DFT results

r²SCAN gives the point defect $\mathrm{P_{i}}$ in Hf$_5$Si$_3$N (P6$_3$/mcm, no. 193) (remark: with one N atom pushed out of its site, with the framework broken) a single-atom phosphorus binding energy in the host of -1.96 eV.